Within GGA-PBEsol, AlScN2 (#123) is found to have a bulk modulus B0 of 227 GPa.
TaScO4 (#65) was studied in MACE-MPA-0+D3(BJ) (machine-learned potential), where its ΔEf equals -3.4 eV atom⁻¹.